DFT results

When C9H11Br2NO5 [P-1] is calculated with r2SCAN+rVV10, the calculated E_gap is 3.0 eV.